Calculated properties

formula & symmetry & case & theory & remark & CBM effective mass [mₑ] \\
\hline
Na3Ag2Cl5 & Immm & - & DFT (PBE) & - & 0.36 \\
ScGeBiTe4 & R3m & - & rev-vdW-DF2 & - & 0.50 \\
Sc6YGaN8 & P-1 & - & DFT (PBEsol) & doubtful: it relaxed to a cell whose proportions differ from the given one's by over 8% & 0.20 \\
ordered Cd0.5Mg0.5Cl2 & C2/m & two-dimensional crystal, 1 ML & PBEsol+D3(BJ) & - & 0.48 \\
ordered RbPbCl1.5I0.5Br & Pmm2 & - & r2SCAN meta-GGA & - & 0.25 \\
Al2Cl5F & I4/mmm & - & DFT (PBEsol) & - & 0.25 \\
B4AlSb2As3 & Imm2 & - & DFT (PBE) & - & 0.33 \\
Tl2SrPbI6 & C2/m & - & DFT (PBEsol) & - & 0.33 \\
ScZnAlO4 & Imma & - & DFT (PBEsol) & - & 0.35 \\
Zn2SnSiN4 & Pc & - & DFT (PBEsol) & - & 0.19 \\
K2BiNbO6 & Fm-3m & - & PW91 & - & 0.25 \\
massicot (plumbous oxide) & - & two-dimensional crystal, 1 ML & PBE+D3(BJ) & - & 0.41 \\